DFT results

Within r2SCAN+rVV10 with HSE06 band edges, TaS<sub>2</sub>(0001) deposited on Cu<sub>2</sub>CdSnS<sub>4</sub>(001) (remark: this method failed a lab check: a barrier's change between two metals on one substrate) is found to have an electron barrier height of 0.591 eV and a hole barrier height of 0.479 eV. Within r2SCAN+rVV10 with HSE06 band edges, NdGa<sub>2</sub>(10-11) deposited on Cu<sub>2</sub>CdSiTe<sub>4</sub>(110), coincidence cell 2 (remark: this method failed a lab check: a barrier's change between two metals on one substrate; 4f levels left out) is found to have an electron barrier height of 0.594 eV and a hole barrier height of 0.546 eV. Within r2SCAN with HSE06 band edges, the Ho/CdSe(0001) metal-semiconductor junction (remark: this method failed a lab check: a barrier's change between two contacts on one III–V crystal; this method failed a lab check: a barrier's change between two nitrides or other such compounds on Si or Ge; 4f levels left out) is found to have an electron barrier height of -0.647 eV and a hole barrier height of 2.06 eV. Within r2SCAN+rVV10 with HSE06 band edges, R32 Ni3S2(10-11) on I4/mmm BaO2(110) (remark: this method failed a lab check: a barrier's change between two metals on one substrate) is found to have an electron barrier height of 2.14 eV and a hole barrier height of 1.72 eV. Cu(111) deposited on KBrO<sub>3</sub>(11-20), coincidence cell 2 was studied in r2SCAN+rVV10 with HSE06 band edges (remark: this method failed a lab check: a barrier's change between two metals on one substrate), where its electron barrier height equals 2.07 eV and its hole barrier height equals 2.71 eV. Within r2SCAN+rVV10 with HSE06 band edges, Pt(100) deposited on Sb<sub>2</sub>S<sub>3</sub>(100), coincidence cell 2 (remark: this method failed a lab check: a barrier's change between two metals on one substrate) is found to have an electron barrier height of 1.30 eV and a hole barrier height of 0.486 eV. In experiments on Pt on Sb2S3, the Schottky barrier for electrons is 0.59 eV (n-type, chemically deposited polycrystalline film, measured at 1 MHz). Al(100) deposited on orthorhombic BaTiO<sub>3</sub>(100) was studied in r2SCAN+rVV10 with HSE06 band edges (remark: this method failed a lab check: a barrier's change between two metals on one substrate), where its electron barrier height equals 0.335 eV and its hole barrier height equals 3.18 eV. YPt<sub>3</sub>(110) deposited on BaPbO<sub>3</sub>(001) was studied in r2SCAN+rVV10 with HSE06 band edges (remark: this method failed a lab check: a barrier's change between two metals on one substrate), where its electron barrier height equals -0.886 eV and its hole barrier height equals 1.40 eV. amorphous Ge<sub>0.9</sub>Si<sub>0.1</sub>O<sub>1.22</sub>N<sub>0.52</sub> on GaN was studied in r2SCAN with hybrid band edges (remark: a learned potential made the glass; this method failed a lab check: barrier for electrons), where its ΔE<sub>c</sub> (Ge<sub>0.9</sub>Si<sub>0.1</sub>O<sub>1.22</sub>N<sub>0.52</sub> relative to GaN) equals 0.754 eV. TiSi<sub>2</sub>(001) (Fddd) deposited on InP(110) was studied in r2SCAN+rVV10 with HSE06 band edges (remark: this method failed a lab check: a barrier's change between two metals on one substrate), where its electron barrier height equals 0.603 eV and its hole barrier height equals 0.779 eV. CoSi<sub>2</sub>(111) deposited on Na<sub>3</sub>OCl(100) was studied in r2SCAN+rVV10 with HSE06 band edges (remark: this method failed a lab check: a barrier's change between two metals on one substrate), where its electron barrier height equals 0.767 eV and its hole barrier height equals 2.89 eV. Within r2SCAN+rVV10 with HSE06 band edges, Sc<sub>2</sub>C(01-11) deposited on SrSiO<sub>3</sub>(10-1) (remark: this method failed a lab check: a barrier's change between two metals on one substrate) is found to have an electron barrier height of 0.604 eV and a hole barrier height of 5.85 eV. Au(100) deposited on BaS<sub>3</sub>(100) was studied in r2SCAN+rVV10 with HSE06 band edges (remark: this method failed a lab check: a barrier's change between two metals on one substrate), where its electron barrier height equals 0.846 eV and its hole barrier height equals 1.61 eV. the Pd(001)/brookite-structured TiO<sub>2</sub>(110) interface was studied in r2SCAN+rVV10 with HSE06 band edges, where its electron barrier height equals 0.706 eV. As measured, Pd on TiO2 has a Schottky barrier for electrons of 0.67 eV (initial value in air, before hydrogen exposure). Within r2SCAN+rVV10 with HSE06 band edges, Mo<sub>3</sub>Ga(110) deposited on Bi<sub>12</sub>GeO<sub>20</sub>(110) (remark: this method failed a lab check: a barrier's change between two metals on one substrate) is found to have an electron barrier height of 1.17 eV and a hole barrier height of 2.20 eV. the TiSi/InGaP<sub>2</sub>(110) metal-semiconductor junction was studied in r2SCAN with HSE06 band edges (remark: this method failed a lab check: a barrier's change between two contacts on one III–V crystal; this method failed a lab check: a barrier's change between two nitrides or other such compounds on Si or Ge), where its electron barrier height equals 0.889 eV and its hole barrier height equals 0.844 eV. Within r2SCAN+rVV10 with HSE06 band edges, Fm-3m YB12(100) on Pnma La2TiO5(100), fit 3 (remark: this method failed a lab check: a barrier's change between two metals on one substrate) is found to have an electron barrier height of 1.19 eV and a hole barrier height of 3.90 eV. Within r2SCAN with HSE06 band edges, the K/InGaAs<sub>2</sub>(110) metal-semiconductor junction (remark: this method failed a lab check: a barrier's change between two contacts on one III–V crystal; this method failed a lab check: a barrier's change between two nitrides or other such compounds on Si or Ge) is found to have an electron barrier height of -0.304 eV and a hole barrier height of 0.823 eV. Within r2SCAN+rVV10 with HSE06 band edges, TiS<sub>3</sub> monolayer/Ta(110) (remark: the sheet didn't stay whole; this method failed a lab check: a barrier's change between two contacts, against spectra) is found to have an electron barrier height of -0.0741 eV and a hole barrier height of 1.19 eV. Within r2SCAN+rVV10 with HSE06 band edges, CuAl(001) deposited on RbGeI<sub>3</sub>(110) (remark: this method failed a lab check: a barrier's change between two metals on one substrate) is found to have an electron barrier height of 1.01 eV and a hole barrier height of -0.649 eV. Mg(10-11) deposited on cubic CdS(110), coincidence cell 3 was studied in r2SCAN+rVV10 with HSE06 band edges (remark: this method failed a lab check: a barrier's change between two metals on one substrate), where its electron barrier height equals -0.0880 eV and its hole barrier height equals 2.20 eV. the V/InAlP<sub>2</sub>(110) metal-semiconductor junction was studied in r2SCAN with HSE06 band edges (remark: this method failed a lab check: a barrier's change between two contacts on one III–V crystal; this method failed a lab check: a barrier's change between two nitrides or other such compounds on Si or Ge), where its electron barrier height equals 1.19 eV and its hole barrier height equals 1.04 eV. Within r2SCAN with HSE06 band edges, Ta2Si on SiGe(001) is found to have an electron barrier height of 0.577 eV and a hole barrier height of 0.457 eV. Pm-3m ScPt3(110) on F-43m ZnSe(110) was studied in r2SCAN+rVV10 with HSE06 band edges (remark: this method failed a lab check: a barrier's change between two metals on one substrate), where its electron barrier height equals 0.791 eV and its hole barrier height equals 1.55 eV.